{"formula": "CoNi2O6Ta", "sg": "No. 146", "xc": "PET-OMat-S (machine-learned potential)", "elastic constant C44 [GPa]": 72.11, "VRH Poisson's ratio": 0.319, "polycrystalline P-wave velocity [km/s]": 6.296, "aggregate shear-wave velocity VS [km/s]": 3.249, "Debye characteristic temperature from elastic data [K]": 492.4}